| Crystal | Symmetry | Functional | Result |
|---|---|---|---|
| Ba2CoGe2O7 | P-421m | r²SCAN+U | electron density of states mass 0.43 m_e; effective density of conduction states at 300 K 7.2e+18 per cm³; distance to the next conduction band of its spin 1.11 eV; hole mass 24 m_e; hole density of states mass 15 m_e; effective density of valence states at 300 K 1.4e+21 per cm³ |
| Hf₂Rh₃Al | P-3m1 | DFT-r2SCAN | volume 16.0 Å³/atom |
| La₆Zn₅Bi | Cmmm | DFT-r2SCAN | volume 27.8 Å³/atom |
| CoPtGe | P21/m | DFT-r2SCAN | sizes of spin moments (with spin-orbit coupling, Co) 1.51 μB; net spin moment (with spin-orbit coupling) 1.38 μB per formula unit |